Simulation summary

## bixbyite yttrium oxide, complex of nitrogen replacing oxygen and nitrogen replacing oxygen, charge -1, spin 1/2, about C2 symmetry, nucleus: Y with 2 N at 2.25 to 2.26 Å and 4 O at 2.30 to 2.35 Å, 2.25 Å from the atom with the most spin
DD-PBE0 on HSE06 geometries results
remark: this charge is never the stable one; the isotropic part lacks core polarization
⁸⁹Y isotropic hyperfine coupling constant: 13.3 MHz
⁸⁹Y uniaxial hyperfine constant (A∥ − a_iso)/2: 0.17 MHz